DFT results

We ran r²SCAN on BiV3O9 (C2221) and found that its largest electrons' part of the Pockels coefficient is 0.25 pm/V.
When Ge3N4 (P31c) is calculated with r²SCAN, the vibrational free energy (50 K) is 89 meV/atom, the vibrational free energy (100 K) is 88 meV/atom, the vibrational free energy (200 K) is 81 meV/atom, the vibrational free energy (298 K) is 69 meV/atom, the vibrational free energy (600 K) is 0.0 meV/atom and the vibrational free energy (1000 K) is -144 meV/atom.
We ran HSE06 on K$_3$VO$_3$S (P2$_1$/m, monoclinic) and found that its electronic permittivity is 2.84, its refractive index is 1.69, its birefringence is 0.097, its reflectance below the gap is 0.065 and its electronic polarisability is 15.0 Å³ per formula unit.
We ran r²SCAN on Ag$_2$ZnSiO$_4$ (Pc, monoclinic) and found that its strongest infrared line is 895 cm-1, its strongest infrared line's intensity is 773 km/mol, its total infrared intensity is 4379 km/mol and its highest polar longitudinal frequency is 955 cm-1.
When ordered Sr$_3$As$_{0.5}$P$_{1.5}$ (P2$_1$/c, monoclinic) is calculated with r2SCAN+rVV10 (remark: has imaginary modes), the most imaginary phonon frequency is -35 cm-1, the highest phonon frequency is 300 cm-1 and the highest longitudinal phonon frequency at gamma is 300 cm-1.
When hole carriers in ordered Sb$_2$Te$_{1.5}$Se$_{1.5}$ (Cm, monoclinic) is calculated with r2SCAN+SOC (remark: The undoped crystal's own electrons and holes change the coefficient by 10 μV/K or more up to 10¹⁸ per cm³ at 300 K, up to 10¹⁹ at 600 K and up to 10²⁰ at 900 K, and the second set's often at heavier doping and lower temperature too. Those values hang on the gap, and on giving electrons and holes the same relaxation time. r2SCAN usually makes a gap too narrow. HSE06 gives these bands a gap of 0.06 eV), the Seebeck coefficient at 900 K (doping 1e+18 per cm³) is 46 μV/K, the Seebeck coefficient at 900 K (doping 1e+19 per cm³) is 118 μV/K, the Seebeck coefficient at 900 K (doping 1e+20 per cm³) is 221 μV/K and the Seebeck coefficient at 900 K (doping 1e+21 per cm³) is 88 μV/K.
We ran r2SCAN+rVV10 and r2SCAN on ordered GeSe$_{0.5}$S$_{0.5}$ (R3m, rhombohedral) and found that its largest shear thickness coupling k2 is 36.9 %, its largest clamped film e31f is 1.29 C/m² and its largest harvesting figure is 16.2 GPa.
We ran r2SCAN+SOC on electron carriers in RbSr(CO$_3$)F (P-6m2, hexagonal) and found that its highest power factor over relaxation time (300 K) is 3.2 ×10¹⁰ W/(m K² s), its highest power factor over relaxation time (600 K) is 8.8 ×10¹⁰ W/(m K² s) and its highest power factor over relaxation time (900 K) is 16 ×10¹⁰ W/(m K² s).